First-principles data

amorphous indium zinc oxide with an atomic In:Zn ratio of 2:1, O atom (neighbours In at 2.00 Å (which has 4 O), In at 2.08 Å (5 O), In at 2.11 Å (5 O)), quenched sample no. 7, free of defects by LAK ΔSCF on r²SCAN geometries (remark: not checked against measurements; a learned potential made the glass) => O 1s core-level binding energy shift relative to the O average in the defect-free film 0.05 eV
amorphous indium gallium oxide with an atomic In:Ga ratio of 1:2, O atom (of a hydroxyl; neighbours Ga at 1.88 Å (which has 4 O), Ga at 1.91 Å (5 O); H at 0.984 Å; 0.98 Å from the defect) at interstitial H (charge +1; as a hydroxyl; nearest metals Ga at 2.6 Å, Ga at 2.6 Å, Ga at 2.7 Å, Ga at 3.1 Å and In at 3.3 Å) by r²SCAN ΔSCF (remark: a learned potential made the glass; includes a lasting rearrangement of the glass; without the cell's charged background, about 0.2 eV higher per unit of positive charge) => O 1s core-level binding energy shift relative to the O average in the defect-free film 1.62 eV
hydroxylated α-Al2O3 (0001) facet with bridge-bonded OH at a surface concentration of 15.3/nm², O atom (in C5CrO5; bonded to C; 2.7 Å above the adsorbate-free surface's top heavy atom; one of 4 alike) of the adsorbed product of the step Cr(CO)6 → Cr(CO)5* + CO, adsorbed at a surface density of 0.73 × 10¹⁴ per cm² by r²SCAN ΔSCF on r²SCAN+rVV10 geometries (remark: not checked against measurements; the product may have lower forms) => O 1s BE shift (reference: O attached to C in Cr(CO)6 vapor) -2.10 eV, initial-state component of the O 1s binding energy shift with respect to O bound to C in gaseous Cr(CO)6 -1.20 eV, final-state component ΔE_final of the O 1s shift from O bonded to C in Cr(CO)6 gas -0.90 eV
hydroxylated monoclinic HfO2(001) surface (7.6 bridging OH/nm²), O atom (in C4H13HfN2O; bonded to H and Hf, and to Hf of the surface) of the adsorbed product of the step O-Hf(NMe2)3* + H2O → O-Hf(NMe2)2(OH)* + HNMe2 (earlier: Hf(NMe2)4 binds at O-H and loses NMe2 as HNMe2), adsorbed at a surface density of 0.95 × 10¹⁴ per cm² by HSE06 ΔSCF on r²SCAN+rVV10 geometries (remark: not checked against measurements; the product may have lower forms) => ΔBE(O 1s) vs. gas-phase H2O (reference O bonded to 2 H) -2.96 eV